First-principles data

At the mBJ level, Ge substituting for Al (6-fold site) in sillimanite (Al2SiO5) (Pnma) (1 in 8) (remark: doubtful) shows a net spin moment of the cell of 1 μB and a largest spin moment on one atom of 0.440 μB.

According to r²SCAN+rVV10, niobium on the silicon site (Nb$_{\mathrm{Si}}$) (site 1 of 2) in monoclinic SiO$_{2}$ (silicon(IV) oxide) (C2/c) (1 in 18) has a net spin moment of the cell of 1 μB and a largest spin moment on one atom of 0.465 μB.

At the r2SCAN meta-GGA level, germanium on the boron site (Ge$_{\mathrm{B}}$) in orthorhombic Ba$_{4}$B$_{2}$N$_{4}$O (Cmce) (1 in 8) shows a net spin moment of the cell of 1 μB and a largest spin moment on one atom of 0.245 μB.

According to GGA-PBEsol, neutral interstitial copper (Cu$_{\mathrm{i}}$) in zinc-blende titanium(IV) carbide (54-atom cell) (remark: doubtful: two programs disagree under PBEsol) has a net spin moment of the cell of 0.001 μB.

According to r²SCAN+D3(BJ), a neutral Ga-on-P antisite in Ga4PAsSb2 (Pmm2) (32-atom cell) (remark: doubtful) has a net spin moment of the cell of 0.296 μB and a largest spin moment on one atom of 0.040 μB.

According to DFT-LDA, the neutral bromine vacancy (V$_{\mathrm{Br}}$) in rhombohedral K$_{4}$CdBr$_{6}$ (R$\bar{3}$c) (44-atom cell) has a net spin moment of the cell of 1 μB and a largest spin moment on one atom of 0.448 μB.

At the DFT-LDA level, a neutral Tl vacancy in RbTlS5 (Cm) (28-atom cell) shows a net spin moment of the cell of 1 μB and a largest spin moment on one atom of 0.152 μB.

According to MS0, a neutral aluminum-on-cobalt antisite (Al$_{\mathrm{Co}}$) in trigonal CoAl$_{11}$ (P$\bar{3}$m1) (48-atom cell) (remark: doubtful) has a net spin moment of the cell of 2.069 μB.

At the r2SCAN meta-GGA level, magnesium on the aluminum site (Mg$_{\mathrm{Al}}$) in monoclinic AlSBr (C2/m) (1 in 12) shows a net spin moment of the cell of 1 μB and a largest spin moment on one atom of 0.480 μB.

At the rVV10 level, rhodium on the germanium site (Rh$_{\mathrm{Ge}}$) in orthorhombic germanium(II) selenide (1 in 16) shows a net spin moment of the cell of 1 μB and a largest spin moment on one atom of 0.427 μB.

At the TASK level, cadmium on the thallium site (Cd$_{\mathrm{Tl}}$) in monoclinic Tl$_{2}$PdHg$_{2}$Cl$_{8}$ (C2/m) (1 in 4) (remark: doubtful) shows a net spin moment of the cell of 0.994 μB and a largest spin moment on one atom of 0.471 μB.

According to GGA-PBEsol, a neutral In vacancy (site 1 of 6) in In6NPAs4 (Pm) (24-atom cell) (remark: doubtful: the moment doesn't fit the electron count, so bands are partly filled on this k-mesh) has a net spin moment of the cell of 0.775 μB and a largest spin moment on one atom of 0.181 μB.

According to r²SCAN+D4, the neutral phosphorus vacancy (V$_{\mathrm{P}}$) (site 1 of 4) in monoclinic Ga$_{4}$BNP$_{4}$ (Cm) (30-atom cell) has a net spin moment of the cell of 1 μB and a largest spin moment on one atom of 0.173 μB.

At the HSE06 hybrid DFT level, barium on the strontium site (Ba$_{\mathrm{Sr}}$) (site 2 of 2) in trigonal Sr$_{3}$Ti$_{2}$RuO$_{9}$ (P$\bar{3}$m1) (1 in 6) (remark: doubtful) shows a net spin moment of the cell of 0.000 μB and a largest spin moment on one atom of 1.517 μB.

At the HSE06 hybrid DFT level, a neutral Te vacancy in Ba2SeTe (P4/mmm) (32-atom cell) shows a net spin moment of the cell of 0.000 μB and a largest spin moment on one atom of 0.000 μB.

According to GGA-PBEsol, a neutral aluminum-on-iron antisite (Al$_{\mathrm{Fe}}$) in trigonal FeAlF$_{6}$ (P$\bar{3}$1c) (48-atom cell) has a net spin moment of the cell of 25 μB and a largest spin moment on one atom of 4.069 μB.